intermetallic CoAu5 in Cmmm
functional: PET-OMat-S (machine-learned potential)
remark: not the ground state
cell volume per atom: 17.0 Å³/atom

intermetallic La2Pt3Ag3 in Amm2, (001) biaxial strain, ε = +1.2%
functional: GGA-PBEsol
average DOS within approximately ±0.2 eV of the Fermi level: 0.497 states/eV per atom
strain energy per atom: 2.555 meV/atom
average in-plane stress (σxx + σyy)/2 (tensile > 0): 1.602 GPa